Computed values

## ZnTiF6 [R-3]
r²SCAN results
magnetic moment per atom: 0.0 μB per atom

## CoLu4Ge8 [Pmm2, orthorhombic]
r²SCAN results
magnetic moment per atom: 0.0 μB per atom

## 2H-barium nickelate
r²SCAN results
magnetic moment per atom: 0.0 μB per atom

## sigma-Ta2Al [P42/mnm]
r²SCAN results
magnetic moment per atom: 0.0 μB per atom

## YMn2B6 [Immm]
r²SCAN results
magnetic moment per atom: 0.0 μB per atom

## ilmenite-type MnZnO3
HSE results
magnetic moment per atom: 0.6 μB per atom

## wurtzite cadmium telluride [P63mc, hexagonal]
HSE06+D3 results
magnetic moment per atom: 0.0 μB per atom

## Fe2Sr2O5 [Fmmm, orthorhombic]
HSE results
magnetic moment per atom: 0.0 μB per atom

## Dy6LiS8 [Fm-3m, cubic]
r²SCAN results
remark: 4f moments left out
magnetic moment per atom: 0.0 μB per atom

## Er2CuS2O14Se2 [P-1, triclinic]
r²SCAN+U results
remark: 4f moments left out; the magnetic order is undecided
magnetic moment per atom: 0.0 μB per atom

## In2Ir2O7 [Fd-3m]
r²SCAN results
magnetic moment per atom: 0.2 μB per atom

## NaKSe3 [Cmc21, orthorhombic]
r²SCAN results
magnetic moment per atom: 0.0 μB per atom

## SnTa5 [Cmmm, orthorhombic]
r²SCAN results
magnetic moment per atom: 0.0 μB per atom

## AlBiS3 [P21/m, monoclinic]
r²SCAN+rVV10 results
magnetic moment per atom: 0.0 μB per atom

## lead telluride [P63/mmc, hexagonal]
r²SCAN+rVV10 results
magnetic moment per atom: 0.0 μB per atom

## ordered ScSe0.5S0.5 [R3m, rhombohedral]
r²SCAN results
magnetic moment per atom: 0.0 μB per atom

## Be3ZnTe4 [P-43m, cubic]
r²SCAN results
magnetic moment per atom: 0.0 μB per atom

## BaRbI3 [R-3, rhombohedral]
r²SCAN results
magnetic moment per atom: 0.0 μB per atom

## NiSrGe2 [Cmcm, orthorhombic]
r²SCAN results
magnetic moment per atom: 0.0 μB per atom

## AlTi2Zr [Amm2, orthorhombic]
r²SCAN results
magnetic moment per atom: 0.0 μB per atom

## ZnMg2As2 [P21/m, monoclinic]
r²SCAN results
magnetic moment per atom: 0.0 μB per atom

## Sn3KAs3 [Pnma, orthorhombic]
r²SCAN+rVV10 results
magnetic moment per atom: 0.0 μB per atom

## Ta2Mn3Ru [P63/mmc]
r²SCAN results
magnetic moment per atom: 0.0 μB per atom

## CrBiTeO6 [P-31c, trigonal]
r²SCAN results
magnetic moment per atom: 0.0 μB per atom

## AlCo2 [P4/mmm, tetragonal]
r²SCAN results
magnetic moment per atom: 0.8 μB per atom

## Co2Fe7 [P-3m1, trigonal]
r²SCAN results
magnetic moment per atom: 2.5 μB per atom

## Al2CuMn [I4/mmm, tetragonal]
r²SCAN results
magnetic moment per atom: 0.0 μB per atom

## ZrTaN [P4/nmm]
GGA-PBEsol results
magnetic moment per atom: 0.0 μB per atom

## Sb8Te9 [R-3m, rhombohedral]
r²SCAN+rVV10 results
magnetic moment per atom: 0.0 μB per atom

## Ag2CdSnTe3S [P1]
r²SCAN results
magnetic moment per atom: 0.0 μB per atom

## Zn3MnSe4 [P-43m]
r²SCAN results
magnetic moment per atom: 0.0 μB per atom

## K7O2Cl3 [I4/mmm, tetragonal]
r²SCAN+rVV10 results
magnetic moment per atom: 0.0 μB per atom